{"formula": "Ga vacancy near the interface of Al2O3 on GaN(0001)", "case": "d = 4.2 Å from interface 2 into GaN, (000-1) N-face of GaN abutting Al2O3, NN: 4 N", "xc": "HISS", "remark": "one site in one model; a metastable level in HSE06; the defect moves or rebonds away from this site; includes a wider rearrangement of the stack; not converged with the cell's size; a broken-symmetry spin state; the same calculation in HSE06 missed its lab check", "thermodynamic charge transition level ε(+2/+1) referenced to the GaN valence band maximum [eV]": 1.03}
{"formula": "V_O near the SiO2/GaN interface on the polar faces of GaN", "case": "SiO2/GaN interface #2 (N-polar, (000-1)), 4.8 Å on the amorphous SiO2 side, bonded to 2 Si", "xc": "r2SCAN", "remark": "one site in one model; a nearby site is lower; a lower state of another sort isn't counted; the same calculation in HSE06 missed its lab check", "thermodynamic charge transition level ε(+2/0) referenced to the GaN valence band maximum [eV]": 0.63}